Calculated properties

Compound; Symmetry; Theory; Volume [A^3/atom]
Na2Sn3O7; C2/m; r2SCAN+rVV10; 14.0